With rev-vdW-DF2, we obtain for SiH3CH3 adsorbed on Si-terminated Mo3Si(110) precovered with 17.0 O per nm² (1.35 nm² cell) (remark: the surface itself rearranges; the layer rearranges into a lower form than its reference; it may split as it lands; the layer has a lower arrangement that the search missed; the search may have missed a lower arrangement of the layer; may include a further rebuilding of the surface) a closest H(ads)–Si(surf) contact of 1.68 Å, an internal C-H bond length of the adsorbate of 1.10 Å, an internal C-Si bond length of the adsorbate of 1.85 Å and a max. Si-H bond length (adsorbate) of 1.60 Å.